First-principles data

According to MACE-MPA-0 (machine-learned potential), MgHg4S4Se in R3m has an elastic tensor component C44 of 13.15 GPa, a Hill-averaged Poisson ratio of 0.352, a longitudinal acoustic velocity (polycrystalline average) of 3.289 km s⁻¹, a polycrystalline transverse sound velocity of 1.572 km s⁻¹ and a Θ_D (elastic) of 175.1 K.
According to PET-OMat-S+D3(BJ) (machine-learned potential), silver mercury aluminum telluride (AgHg2AlTe4) in I-42m has an elastic tensor component C44 of 20.78 GPa, a Hill-averaged Poisson ratio of 0.355, a longitudinal acoustic velocity (polycrystalline average) of 3.038 km s⁻¹, a polycrystalline transverse sound velocity of 1.441 km s⁻¹ and a Θ_D (elastic) of 151.2 K.